Calculations on the reaction [C6H6N]* + LaCp3 → C5H5* + [C6H6N]La(C5H5)2 (LaCp3 = tris(cyclopentadienyl)lanthanum) at a full inhibitor layer of aniline (bound by aniline + OH* → C6H6N* + H2O; 4.2 per nm²) on amorphous HfO2 with 6.7 OH/nm² (lateral cell area 1.19 nm², under 10 Pa of gas) with transition-state theory on ωB97M-V//r2SCAN+rVV10 (remark: not checked against measurements; from a constrained structure, not a true saddle; one patch of a glass that a learned potential made; the constraint may raise the top; with estimated vibrations) yield a common logarithm of the net per-site reaction rate in s⁻¹ at 150 °C, competition from other reactions ignored of -19.1, a common logarithm of the net per-site reaction rate in s⁻¹ at 250 °C, competition from other reactions ignored of -15.1 and a common logarithm of the net per-site reaction rate in s⁻¹ at 350 °C, competition from other reactions ignored of -12.5.